Simulation summary

Task: estimate the HSE06 result for C6O3N6 (P63/m).
Answer: calculated direct gap Eg^dir 5.37 eV